Computed values

[r²SCAN+rVV10] β-Si3N4(0001) slab terminated by 6.0 NH2 and 6.0 NH per square nanometer of surface, surface N atom (bonded to H and Si, and to Si of the adsorbate; accepting an H bond from N, donating an H bond to N; level with the adsorbate-free surface's top heavy atom) beside the adsorbed product of the step N-H* + Si(nPr)(OMe)3 → N-Si(nPr)(OMe)2* + MeOH, coverage 0.67 × 10¹⁴ cm⁻² (remark: the product may have lower forms): d(N–H) = 1.03 Å, d(N–Si) = 1.73 Å, N–Si bond length to the adsorbate = 1.70 Å, H···A distance as acceptor A in N–H···A = 2.40 Å, d(H···N) of the donated H-bond = 1.97 Å